compound; space group; case; functional; remark; result
MoCl4 adsorbed on the Mo(321) surface; -; -; RPBE//rev-vdW-DF2; "the same calculation in rev-vdW-DF2 missed its lab check; some starts fell apart, so it may be short-lived"; "adsorption energy ΔE_ads (exothermic negative) -3.86 eV; reaction energy of formation from solid molybdenum, gaseous HCl and gaseous H2 -4.55 eV"
InGaZnO4 (IGZO); P2/m, monoclinic; V_{O}–Li_{Zn}, with its cations ordered, on the O site with 3 In + 1 Zn neighbours at a mean 2.12 Å, net spin 1 μB at charge 0 and 0 μB at charge -1; HISS; one charge is never the lowest (negative U); "ΔQ in the one-dimensional configuration coordinate diagram (0/-1) 3.82 amu^½ Å; maximum ionic displacement between the 0 and -1 charge states 0.20 angstrom"
monolayer puckered GeSe (free-standing) containing N_Se; -; -; r2SCAN+rVV10; such values missed their lab check; "transition level ε(0/-) measured from the VBM 0.42 eV; transition level ε(0/-) measured down from the CBM 1.19 eV; (0/-1) charge transition level relative to the vacuum level -4.57 eV"
Ta2N (ditantalum nitride); P-31m, trigonal; Ag_{Ta}; PBEsol on r2SCAN geometries; not checked against measurements; E_sol(Ag), μ_Ag = E_bulk(Ag), μ_Ta = E_bulk(Ta) 3.35 eV
amorphous Al2O3 with 7.2 OH/nm²; -; "reaction MoF6 → MoF5* + F* at a full inhibitor layer of (dimethylamino)trimethylsilane (bound by SiMe3(NMe2) + H* → SiC3H9* + C2H7N; 2.7 per nm²), 1.11 nm² cell"; HSE06-D3(BJ)//r2SCAN+rVV10; "not checked against measurements; one patch of a glass that a learned potential made; the slab has a lower form"; "ΔE‡ relative to the separated reactants 1.93 eV; surface reaction barrier starting from the adsorbed state 2.44 eV; transition-state destabilization by the inhibitor (positive if raised), inhibited minus uninhibited surface at their respective best sites 3.81 eV; reaction energy from the separated reactants to the adsorbed products -0.04 eV"
a free-standing (101) film of 8 cation layers cut from polar orthorhombic (Pca21) ZrO2; -; polar axis c, with 1 × (F⁻ added on the positive face and H⁺ added on the negative face) per 37 Å² cell; one-shot HSE06 on r2SCAN+rVV10 orbitals and geometries; not checked against measurements; "surface energy σ (mean of both faces, relative to the crystal and free HF at 0 K) 1.0 J/m²; energy with respect to the bulk monoclinic (P21/c) phase and isolated HF at 0 K 364.0 meV per cation; parent bulk phase energy with the monoclinic (P21/c) bulk set to zero 62.4 meV per cation; HF adsorption energy per pair of charges placed on the faces, relative to the clean slab (negative if exothermic) -3.413 eV"
the reaction SiCl3I* → SiCl3* + I* on Si-terminated TaSi2(10-12); -; -; optB88-vdW//rev-vdW-DF2; the same calculation in rev-vdW-DF2 missed its lab check; "activation energy from the adsorbed reactant 0.30 eV; transition-state energy referenced to the vapor-phase reactant -0.31 eV"
a free-standing (211) film of 5 cation layers cut from antipolar orthorhombic (Pbca) HfO2; -; indexed on a 10.0 × 5.2 × 5.0 Å cell, with 4 H2O taken up on each face per 89 Å² cell; one-shot HSE06 on r2SCAN+rVV10 orbitals and geometries; the same calculation in r2SCAN+rVV10 missed its lab check; "surface energy σ (mean of both faces, relative to the crystal and free H2O at 0 K) 0.4 J/m²; E_ads per H2O on the clean slab (negative if exothermic) -1.207 eV"
polar o-ZrO2 (Pca2_1) with a cation sublattice that is 12.5% Nb and 3.12% vacant, the vacancies compensating the Nb; -; stress-free, one quasi-random Zr27Nb4O64 cell; r2SCAN; not checked against measurements; "bulk modulus K (VRH) 160 GPa; shear modulus (Voigt–Reuss–Hill average) 93 GPa"
In-Ga-Zn oxide (amorphous, 1:3:6 metal atomic ratio); -; "Zn atom (neighbours O at 1.87, 1.92 and 1.95 Å; nearest metal Zn at 2.86 Å; 2.2 Å from the defect) at an O vacancy (charge +1; the missing O was bonded to 1 Ga and 3 Zn; nearest metals Zn at 1.7 Å, Zn at 1.9 Å, Zn at 2.2 Å, Zn at 2.9 Å and Ga at 2.9 Å)"; HSE06 on r2SCAN geometries; "a learned potential made the glass; this form is never the stable one in HSE06"; "l = 0 component of the spin population in the atom's PAW augmentation sphere 0.022 electrons; p-projected spin density integrated over the atomic PAW sphere 0.036 electrons; local d spin magnetization in the PAW sphere 0.013 electrons"
near-interfacial C DB (three back bonds to Si) with added F in a stack of Al2O3 on (0001)-face 4H-SiC; -; 1.1 Å into the 4H-SiC from interface 2, the C face, (000-1), of 4H-SiC against Al2O3; r2SCAN; "one site in one model; the site was built around H, so may be tight; a lower structure may be missing; the passivant also bonds to other atoms; not checked against measurements"; binding energy (positive if bound) relative to interstitial F 4.8 Å into the 4H-SiC (Fermi level at the VBM of 4H-SiC) 3.61 eV
gas-phase dissociative attachment (e + SiCl(SH) → SH⁻ + SiCl); -; -; PBE0-D3(BJ)//ωB97X-D3(BJ); not checked against measurements; thermochemical threshold Eth(0 K) 1.44 eV